Computed values

According to r2SCAN, WCoSi (Pnma) has a density of 12.13 g/cc, an energy relative to competing phases of 85 meV per atom, an atomization energy per atom of 6.09 eV atom⁻¹ and a N(E_F) of 0.47 per eV per atom.
At the r2SCAN+DMFT at 600 K with a fixed double counting, paramagnetic, with an assumed rate for phonons level, ZrFe6Ge6 (P6/mmm) shows a dc resistivity ρ at T = 600 K (DMFT) of 119 μΩ cm.